Computed values

[r²SCAN+rVV10] BaOsAsO₆ (P312, No. 149) (remark: not the ground state): formation energy = -1.82 eV per atom
[WC] K2BaMo2O8 (R-3m) (remark: doubtful: it includes the strain energy of another functional's geometry): formation energy = -2.35 eV per atom
[LAK] WSi (P2₁3, No. 198): formation energy = -0.06 eV per atom
[r²SCAN+rVV10] ScAgS₂ (P-42₁m, No. 113): formation energy = -1.45 eV per atom
[r2SCAN] CsNaMg₂As₂ (P4mm, No. 99): formation energy = -0.78 eV per atom
[LDA] KCsLiVTe₄ (I-4, No. 82): formation energy = -0.63 eV per atom
[LDA] RbK₃Zn₂Se₄ (Cm, No. 8): formation energy = -1.06 eV per atom
[r²SCAN+rVV10] Ta₃NbMo₂ (P4/mmm, No. 123) (remark: doubtful: it includes the strain energy of another functional's geometry): formation energy = -0.13 eV per atom
[HSE06] BaTaRuAs₂ (I-4m2, No. 119) (remark: doubtful: it includes the strain energy of another functional's geometry): formation energy = -0.80 eV per atom
[PBEsol] calcium metavanadate (C2/m, No. 12): formation energy = -2.66 eV per atom; vs expt.: formation enthalpy -2329.3 kJ/mol (single crystal, 298 K)
[PET-OMAD-S+D3(BJ) (machine-learned potential)] Bi2SSe2 (R-3m): formation energy = -0.43 eV per atom
[MACE-MPA-0 (machine-learned potential)] Hg₃Sn₂Se₂Te₃ (R3m, No. 160): formation energy = -0.18 eV per atom